r2SCAN+rVV10//rev-vdW-DF2 run on the reaction RhH(PF3)4(g) + Al(N(CH3)2)3(g) → RhAl(s) + 4 PF3(g) + 3 CH3NCH2(g) + 2 H2(g) (remark: this method missed its lab check, putting depositions too far uphill) finished: electronic reaction energy = 5.22 eV, reaction free energy with each gas at 1 bar (200 °C) = -0.61 eV, reaction free energy with each gas at 1 bar (300 °C) = -1.66 eV, reaction free energy with each gas at 1 bar (400 °C) = -2.70 eV
RPBE//rev-vdW-DF2 run on reaction Rh(C2H4)2(acac)(g) + 7 HCOOH(g) → Rh(s) + 16 CO(g) + 29/2 H2(g), acac: acetylacetonate (remark: this method missed its lab check, putting depositions too far uphill) finished: electronic reaction energy = 17.27 eV, reaction free energy with each gas at 1 bar (200 °C) = -1.20 eV, reaction free energy with each gas at 1 bar (300 °C) = -4.28 eV, reaction free energy with each gas at 1 bar (400 °C) = -7.37 eV
rev-vdW-DF2 run on reaction Ru(EtCp)(dmpd)(g) + 28 H2O(g) → Ru(s) + 14 CO2(g) + 38 H2(g), dmpd: 2,4-dimethylpentadienyl (remark: this method missed its lab check, putting depositions too far uphill) finished: electronic reaction energy = 13.63 eV, reaction free energy with each gas at 1 bar (200 °C) = -4.91 eV, reaction free energy with each gas at 1 bar (300 °C) = -7.37 eV, reaction free energy with each gas at 1 bar (400 °C) = -9.93 eV
optB88-vdW//rev-vdW-DF2 run on reaction NbI5(g) + 2 SiHCl3(g) + 9/2 H2(g) → NbSi2(s) + 6 HCl(g) + 5 HI(g) (remark: this method missed its lab check, putting depositions too far uphill) finished: electronic reaction energy = 6.99 eV, reaction free energy with each gas at 1 bar (200 °C) = 4.42 eV, reaction free energy with each gas at 1 bar (300 °C) = 3.92 eV, reaction free energy with each gas at 1 bar (400 °C) = 3.43 eV